First-principles data

With r2SCAN meta-GGA, we obtain for Y3Pt (Pnma) a largest atomic moment of 0.06 μB, a magnetisation of 0.06 T, a size of the spin polarisation at Fermi level of 15 % and a lead of parallel spins over the best other order of 8 meV per magnetic atom.